First-principles data

ωB97M-V//ωB97X-D3(BJ) predicts that the F⁻ + TaF3(NiPr2)⁺ (rearranged) ion-pair channel of gas-phase TaF4(NiPr2) under electron impact (remark: not checked against measurements) has a thermochemical threshold Eth(0 K) of 8.79 eV.
r2SCAN+rVV10 on rev-vdW-DF2 geometries predicts that an ordered monolayer of the thiol C8H18S (R-SH → RS* + H*, R = octyl, H* on a surface anion) on bare MgO(100) (3.79 molecules per nm², 1 per cell) (remark: not checked against measurements; protons moved, so the layer isn't quite the equation's product) has a reaction energy per molecule relative to the uncoated surface and gas-phase molecules (negative = favorable) of -1.11 eV.
RPBE predicts that Cl diffusion along the coincidence interface of Cu(111) with C-terminated 3C-SiC(-1-1-1) (13:9 heterointerface supercell, azimuthal angle 13.9°, misfit strain of -1.4% and -1.4% accommodated in SiC) (remark: the same calculation in r2SCAN missed its lab check; an idealized interface) has an activation enthalpy of diffusion in the [-101] direction, including any defect formation enthalpy of 1.49 eV, an activation enthalpy of diffusion in the [1-21] direction, including any defect formation enthalpy of 1.49 eV, an activation energy in the easiest direction minus the bulk value of 0.24 eV and an effective boundary activation energy with segregation, Qgb + E_seg, minus the bulk activation energy (lowest-Q direction) of -0.73 eV.
r2SCAN ΔSCF on r2SCAN+rVV10 geometries gives a surface Zn atom (bonded to 3 F and O, and to Cl of the adsorbate; 1.3 Å below the adsorbate-free surface's top heavy atom) beside reacted TaCl5 (split into Cl4Ta (on F, O and Zn) and Cl (on Zn)) on fluorinated hexagonal (wurtzite) ZnO(10-10) with a surface F density of 11.9 nm⁻² (adsorbed at a surface density of 0.75 × 10¹⁴ per cm²) (remark: its lab check passed, but had no case like this; the surface is metastable, as it has a lower form; other products may be lower) a Zn 2p3/2 core-level shift with respect to the substrate line of 0.63 eV, a Zn 2p3/2 initial-state shift vs. the substrate line of -0.03 eV and a ΔBE_final(Zn 2p3/2) vs. substrate peak of 0.66 eV.
optB88-vdW//rev-vdW-DF2 predicts that the reaction Ir(CH2CHCH2)* → Ir(CH2CHCH)* + H* on Si-terminated IrSi(011) (axes b < a < c) precovered with 15.3 Si per nm² (surface cell area 1.57 nm²) (remark: the same calculation in rev-vdW-DF2 missed its lab check on clean surfaces' barriers; the surface itself rearranges; the layer is metastable; it binds differently on the clean surface) has a ΔEa,app (covered − clean), with gas-phase reference states of -1.10 eV.
one-shot HSE06 on r2SCAN+rVV10 orbitals and geometries predicts that a free-standing (001) film of 10 cation layers cut from rutile (P42/mnm) TiO2 (2×2 cell, with 8 HF taken up on each face per 84 Å² cell) (remark: not checked against measurements; sensitive to the arrangement of H; the k-mesh can miss a band edge) has an ionisation energy on the higher-vacuum-level side of 8.44 eV and an IE (lower-E_vac face) of 8.42 eV.
binary-encounter-Bethe (BEB) theory on G0W0 levels//ωB97X-D3(BJ) gives gaseous ZnEt2(py) (name: diethyl(pyridine)zinc) (remark: not checked against measurements) an electron energy E_max at peak ionization cross section of 78 eV.
RPBE//r2SCAN+rVV10 gives the reaction O-Mn(iPr-amd)* + N2H4 → O-Mn(NHNH2)* + HiPr-amd (co-reactant's ligand exchange; following O-H* + Mn(iPr-amd)2 → O-Mn(iPr-amd)* + HiPr-amd; the grafted Mn is bonded to one O and one OH of the surface; iPr-amd = N,N'-diisopropylacetamidinato) on α-cristobalite SiO2(101) with 4.9 single silanols per nm² (1.63 nm² cell) (remark: not checked against measurements) an adsorption energy before reaction (negative if bound) of -0.56 eV, a reaction energy ΔE, separated reactants → separated products of 0.08 eV, an E_rxn with the gaseous product still adsorbed, relative to the separated reactants of -0.27 eV and an energy needed to release the adsorbed product into the gas phase of 0.35 eV.